DFT results

## amorphous InGaZnO4, In atom (bonded to 6 O; 2.30 Å from the defect) at an O vacancy (charge 0; the missing O was bonded to 1 In and 2 Ga; nearest metals Ga at 1.6 Å, Ga at 1.8 Å, In at 2.3 Å, Zn at 2.9 Å and Zn at 3.0 Å)
DFT-r2SCAN results
remark: not checked against measurements; a learned potential made the glass; with the core hole its sign may differ
initial-state In 1s binding-energy shift (relative to its element's mean in the defect-free film): 0.38 eV
initial-state In 1s binding-energy shift (relative to the same atom without the defect): 0.35 eV